Computed values

1. tetragonal TiAl (titanium aluminide) (P4/mmm), V_Ti–He complex, He coordinated by 4 Ti and 8 Al: RPBE on rescaled r2SCAN geometries (remark: not checked against measurements; run without spin, though r2SCAN would give the crystal moments) binding energy of interstitial He to the vacancy (positive if they attract, without zero-point energy) 2.38 eV, binding energy of interstitial He to the vacancy (positive if they attract, with zero-point energy from r2SCAN) 2.43 eV